DFT results

1. reaction dmbd* + O* → CH3C(CH)C(CH2)CH3* + OH* on Ru(10-15), dmbd: 2,3-dimethylbutadiene: rev-vdW-DF2 C-H distance in the transition state (breaking bond) 1.43 Å, H-O distance in the transition state (forming bond) 1.23 Å, magnitude of the transition state's imaginary frequency (rigid slab) 1452 cm-1, net Bader charge on the adsorbate in the transition state -1.26 e, zero-point correction to the forward barrier -0.23 eV
2. *CH2CH → *CH2C + *H over Ir(111): rev-vdW-DF2 C-H distance in the transition state (breaking bond) 1.39 Å, magnitude of the transition state's imaginary frequency (rigid slab) 497 cm-1, net Bader charge on the adsorbate in the transition state -0.26 e, zero-point correction to the forward barrier -0.10 eV
3. dissociation of adsorbed cyclo[CCCH2CHCHCHCH2CH] into cyclo[CCCH2CHCHCCH2CH]* and H* on Rh(111): rev-vdW-DF2 C-H distance in the transition state (breaking bond) 1.52 Å, magnitude of the transition state's imaginary frequency (rigid slab) 793 cm-1, net Bader charge on the adsorbate in the transition state -0.50 e, zero-point correction to the forward barrier -0.17 eV
4. elementary step cyclo[C(CHCH3)CHCHCHCH]* + O* -> cyclo[C(CHCH2)CHCHCHCH]* + OH* on the Mo(110) surface: rev-vdW-DF2 C-H distance in the transition state (breaking bond) 1.60 Å, H-O distance in the transition state (forming bond) 1.22 Å, magnitude of the transition state's imaginary frequency (rigid slab) 1315 cm-1, net Bader charge on the adsorbate in the transition state -2.04 e, zero-point correction to the forward barrier -0.15 eV